Simulation summary

Within HSE06 with spin–orbit coupling, conduction-band electrons in Ag2AsPSe4 (space group #1) is found to have a Seebeck coefficient at 300 K and a carrier concentration of 1e+18 cm⁻³ of -466 uV/K, a Seebeck coefficient at 300 K and a carrier concentration of 1e+19 cm⁻³ of -282 uV/K, a Seebeck coefficient at 300 K and a carrier concentration of 1e+20 cm⁻³ of -155 uV/K and a Seebeck coefficient at 300 K and a carrier concentration of 1e+21 cm⁻³ of -63 uV/K.
Within HSE06 with spin–orbit coupling, conduction-band electrons in Sr2OTe (space group #129) is found to have a Seebeck coefficient at 300 K and a carrier concentration of 1e+18 cm⁻³ of -382 uV/K, a Seebeck coefficient at 300 K and a carrier concentration of 1e+19 cm⁻³ of -193 uV/K and a Seebeck coefficient at 300 K and a carrier concentration of 1e+20 cm⁻³ of -59 uV/K.
Electrons in GeSe (space group R-3m) was studied in HSE06 with spin–orbit coupling, where its Seebeck coefficient at 300 K and a carrier concentration of 1e+18 cm⁻³ equals -443 uV/K, its Seebeck coefficient at 300 K and a carrier concentration of 1e+19 cm⁻³ equals -301 uV/K, its Seebeck coefficient at 300 K and a carrier concentration of 1e+20 cm⁻³ equals -121 uV/K and its Seebeck coefficient at 300 K and a carrier concentration of 1e+21 cm⁻³ equals -34 uV/K.
Within HSE06 with spin–orbit coupling, conduction-band electrons in NaSi (space group #15) is found to have a Seebeck coefficient at 300 K and a carrier concentration of 1e+18 cm⁻³ of -513 uV/K, a Seebeck coefficient at 300 K and a carrier concentration of 1e+19 cm⁻³ of -321 uV/K, a Seebeck coefficient at 300 K and a carrier concentration of 1e+20 cm⁻³ of -156 uV/K and a Seebeck coefficient at 300 K and a carrier concentration of 1e+21 cm⁻³ of -56 uV/K.
Conduction-band electrons in Ba2Ta2O7 (space group #63) was studied in r²SCAN with spin–orbit coupling, where its Seebeck coefficient at 300 K and a carrier concentration of 1e+18 cm⁻³ equals -558 uV/K, its Seebeck coefficient at 300 K and a carrier concentration of 1e+19 cm⁻³ equals -362 uV/K, its Seebeck coefficient at 300 K and a carrier concentration of 1e+20 cm⁻³ equals -177 uV/K and its Seebeck coefficient at 300 K and a carrier concentration of 1e+21 cm⁻³ equals -70 uV/K.
Conduction-band electrons in RbLaW2O8 (space group #12) was studied in HSE06 with spin–orbit coupling (remark: The electrons are so heavy that they may hop rather than move in bands, which the calculation assumes), where its Seebeck coefficient at 300 K and a carrier concentration of 1e+18 cm⁻³ equals -739 uV/K, its Seebeck coefficient at 300 K and a carrier concentration of 1e+19 cm⁻³ equals -541 uV/K, its Seebeck coefficient at 300 K and a carrier concentration of 1e+20 cm⁻³ equals -342 uV/K and its Seebeck coefficient at 300 K and a carrier concentration of 1e+21 cm⁻³ equals -133 uV/K.
P-type transport in CsNbF6 (space group #148) was studied in HSE06 with spin–orbit coupling (remark: The holes are so heavy that they may hop rather than move in bands, which the calculation assumes), where its Seebeck coefficient at 300 K and a carrier concentration of 1e+18 cm⁻³ equals 846 uV/K, its Seebeck coefficient at 300 K and a carrier concentration of 1e+19 cm⁻³ equals 647 uV/K, its Seebeck coefficient at 300 K and a carrier concentration of 1e+20 cm⁻³ equals 449 uV/K and its Seebeck coefficient at 300 K and a carrier concentration of 1e+21 cm⁻³ equals 253 uV/K.
Conduction-band electrons in Zn2Ti3O8 (space group #12) was studied in r²SCAN with spin–orbit coupling, where its Seebeck coefficient at 300 K and a carrier concentration of 1e+18 cm⁻³ equals -569 uV/K, its Seebeck coefficient at 300 K and a carrier concentration of 1e+19 cm⁻³ equals -372 uV/K, its Seebeck coefficient at 300 K and a carrier concentration of 1e+20 cm⁻³ equals -188 uV/K and its Seebeck coefficient at 300 K and a carrier concentration of 1e+21 cm⁻³ equals -68 uV/K.